Calculated properties

Zn4SSePo2 (I-42m) by HSE06 hybrid DFT → calculated smallest direct gap 0.965 eV
C18H14O2Se2 (P-1), +0.75% biaxial strain in the (010) plane by SCAN+rVV10 → calculated smallest direct gap 1.129 eV
B₄BiAsSb₂ (Amm2), ε_biax = -0.8% in the (001) plane by GW (G0W0@HSE06) → calculated smallest direct gap 1.162 eV, median energy of the optical transitions 5.457 eV
chalcopyrite BeCN2 (I-42d) by HSE03 → calculated smallest direct gap 4.934 eV